Within r2SCAN+rVV10, amorphous 59.2SnO₂-21.8In₂O₃-19Ga₂O₃ (mol%) (remark: a learned potential made the glass) is found to have a Born effective charge averaged over Ga atoms of 3.03 e, a Born effective charge averaged over In atoms of 3.37 e, a Born effective charge averaged over O atoms of -2.08 e and a Born effective charge averaged over Sn atoms of 4.04 e.